First-principles data

a Cd6S5Te(100) slab (C2, monoclinic) (18.9 Å thick film) was studied in HSE06@PBE, where its computed lowest direct band-gap energy E_dir equals 1.899 eV.